At the LAK level, the (11-20) surface of rhombohedral ordered In₀.₄Al₀.₆P₀.₆As₀.₄ in R3m (8.1 Å thick layer) shows a theoretical band gap of 1.84 eV.

According to PBE0@PBE, cubic Cs₂TeI₆ (cesium tellurium iodide) in Fm-3m has a theoretical band gap of 2.60 eV. In experiments on it, the band gap is 1.5 eV (indirect).